| Compound | Space group | Case | Method | Remark | Result |
|---|---|---|---|---|---|
| H<sub>2</sub>O<sub>2</sub>-induced Si–C bond oxidation in aqueous medium for a cluster mimicking low-k SiOC:H (Si(OSiH<sub>3</sub>)<sub>2</sub>(OH)-CH<sub>3</sub>) | - | reactants plus 3 explicit H2O, etchant conc. 1 M, multistep oxidative route | ωB97M-V/C-PCM//B3LYP-D4 | this method missed its lab check; probably too high, as this functional overestimates saddles with a long O-O bond | effective activation Gibbs energy at 25 °C (maximum rise above the lowest preceding minimum, reactants included) 175.8 kJ mol⁻¹; log10 of the Eyring rate constant per bond (s⁻¹) at 25 °C and 1 M etchant -18.0 |
| alpha-quartz SiO2 | P3221 | Os on Si's site, charge -1, spin 3/2, about C2 symmetry, nucleus: O with 1 Si at 1.60 Å and 1 Os at 1.94 Å, 1.94 Å from the atom with the most spin, mean of 2 alike | PBEsol on HSE06 geometries | - | ¹⁷O Fermi contact term 1.63 MHz; ¹⁷O anisotropic HFCC A<sub>aniso</sub> (A∥ = A<sub>iso</sub> + 2A_aniso) 4.75 MHz; Voronoi spin population of the atom 0.194 electrons |
| chlorinated (-111) facet of m-HfO<sub>2</sub> carrying 9.2 Cl per square nanometre | - | reaction Hf(OiPr)2* + Cl* + iPrOH(g) → Hf(OiPr)3* + HCl(g) at a top Hf atom (originally bonded to 4 O and 3 Cl), 1.31 nm² supercell | RPBE//r²SCAN+rVV10 | not checked against measurements; includes the strain of a crowded layer; may include a rearrangement of the surface | reaction energy of ligand uptake 0.71 eV |
| reaction Ir(CH<sub>2</sub>CHCH<sub>2</sub>)* → Ir(CH<sub>2</sub>CHCH)* + H* on Si-terminated IrSi(011) (axes b < a < c) precovered with 15.3 Si per nm² | - | supercell area of 1.57 nm² | harmonic transition-state theory on optB88-vdW//rev-vdW-DF2 | the same calculation in rev-vdW-DF2 missed its lab check on clean surfaces' barriers; the surface itself rearranges; the layer is metastable | log10 of the reverse rate constant in s⁻¹ at 300 °C, per site at unit coverages -6.8 |